DFT-r2SCAN predicts that Ca2TiIr4Ge3 (P-4m2) has a nearest neighbours (Ir–Ge) of 2.47 Å, a nearest neighbours (Ti–Ir) of 2.53 Å and a nearest neighbours (Ca–Ge) of 3.14 Å.
r²SCAN+rVV10 gives C2H7N3O3 (No. 33) a nearest neighbours (H–N) of 1.01 Å, a nearest neighbours (C–H) of 1.08 Å, a nearest neighbours (C–O) of 1.26 Å and a nearest neighbours (O–N) of 1.28 Å.
DFT-r2SCAN gives Ho2HfS5 (No. 62) a nearest neighbours (Hf–S) of 2.50 Å and a nearest neighbours (Ho–S) of 2.79 Å.
r²SCAN+rVV10 predicts that Sr2Ge2Sb (No. 127) has a nearest neighbours (Ge–Ge) of 2.51 Å, a nearest neighbours (Ge–Sb) of 3.11 Å and a nearest neighbours (Sr–Ge) of 3.22 Å.
DFT-r2SCAN predicts that TiW5Cr6 (No. 71) has a nearest neighbours (W–Cr) of 2.60 Å and a nearest neighbours (Ti–Cr) of 2.62 Å.
r²SCAN+rVV10 gives Ba8Pt3Ag (No. 166) a nearest neighbours (Ba–Pt) of 3.11 Å and a nearest neighbours (Ba–Ag) of 3.28 Å.
r²SCAN+rVV10 predicts that AgCuSn2Te4 (No. 42) has a nearest neighbours (Cu–Te) of 2.55 Å, a nearest neighbours (Ag–Te) of 2.76 Å and a nearest neighbours (Sn–Te) of 2.87 Å.
DFT-r2SCAN gives VMoAl (P3m1) a nearest neighbours (V–Mo) of 2.59 Å and a nearest neighbours (Al–Al) of 2.68 Å.
r²SCAN+U gives Mg3Ni3MnO8 (No. 166) a nearest neighbours (Mn–O) of 1.91 Å, a nearest neighbours (Mg–O) of 2.08 Å and a nearest neighbours (Ni–O) of 2.10 Å.
DFT-r2SCAN gives Sc5Ni2Bi (I4/mcm) a nearest neighbours (Sc–Ni) of 2.66 Å and a nearest neighbours (Sc–Bi) of 3.13 Å.
DFT-r2SCAN predicts that La2Pd4Sb3P (No. 115) has a nearest neighbours (Pd–P) of 2.57 Å, a nearest neighbours (Pd–Sb) of 2.57 Å and a nearest neighbours (La–Sb) of 3.39 Å.
DFT-r2SCAN gives Nb4Mo2Ga3C3 (C2/c) a nearest neighbours (Mo–C) of 2.13 Å, a nearest neighbours (Nb–C) of 2.17 Å and a nearest neighbours (Mo–Ga) of 2.74 Å.
DFT-r2SCAN gives Ca3RhZn8 (R3m) a nearest neighbours (Zn–Zn) of 2.56 Å, a nearest neighbours (Ca–Zn) of 2.94 Å and a nearest neighbours (Rh–Zn) of 2.94 Å.
r²SCAN+rVV10 predicts that C32H30Cl2N6Pd (C2) has a nearest neighbours (H–C) of 1.08 Å, a nearest neighbours (N–N) of 1.31 Å, a nearest neighbours (N–C) of 1.36 Å, a nearest neighbours (C–C) of 1.39 Å, a nearest neighbours (Pd–C) of 1.97 Å and a nearest neighbours (Pd–Cl) of 2.38 Å.
DFT-r2SCAN predicts that Pt3GaB (No. 11) has a nearest neighbours (Pt–B) of 2.10 Å and a nearest neighbours (Pt–Ga) of 2.49 Å.
DFT-r2SCAN gives PtCu2Ag (Cmmm) a nearest neighbours (Cu–Ag) of 2.64 Å and a nearest neighbours (Pt–Cu) of 2.64 Å.